Crystal & Symmetry & Method & ΔH$_{f}$ [eV per atom] \\
\hline
SnGe$_{3}$S$_{6}$Se$_{2}$ & P1, No. 1 & r2SCAN+D3(BJ) & -0.44 \\